Within DFT (LDA), ScTiCu₄Ga₂ in P4/mmm, tetragonal is found to have a magnetic moment of 0.04 μB/atom. Within WC, B2 CoSi is found to have a magnetic moment of 0.26 μB/atom. Magnéli phase V₉O₁₇ (-0.75% biaxial strain in the (001) plane) was studied in DFT (PBEsol), where its magnetic moment equals 0.42 μB/atom. Within rMGGAC, antiperovskite FeCo₃N (-1.2% uniaxial strain along [110]) is found to have a magnetic moment of 1.61 μB/atom. Within PBEsol+SOC, Sc₂MnTeO₈ in Cmmm, orthorhombic (spins ferromagnetic) is found to have a magnetic moment of 0.25 μB/atom. Within hybrid DFT (HSE06), Cu2CrGaO4 in P-3m1 (spins parallel) is found to have a magnetic moment of 0.38 μB/atom. MnFeCo₄Ga₂ in R3̄m, rhombohedral (R-3m order with 50% unlike pairs) was studied in BEEF-vdW, where its magnetic moment equals 1.17 μB/atom. Fe₃Ge₅Se₂Te₆ in Cm, monoclinic was studied in DFT (PBEsol), where its magnetic moment equals 0.33 μB/atom.